Compound  Case  Theory  Remark  Result
O atom transfer from adsorbed MoOCl to the Si-terminated Mo3Si(110) surface, leaving MoCl*  -  rev-vdW-DF2  this method puts whole depositions too far uphill  reaction energy at infinite separation of the adsorbed species 0.30 eV
K + Y system (two neutral atoms in free space)  state: lowest found, energy reference: free atoms  scalar-relativistic Hartree-Fock  not checked against measurements  V(r = 1.2 Å) 71.36 eV; V(r = 1.3 Å) 51.11 eV; V(r = 1.4 Å) 37.07 eV; V(r = 1.5 Å) 27.21 eV; V(r = 1.6 Å) 20.14 eV; V(r = 1.8 Å) 11.18 eV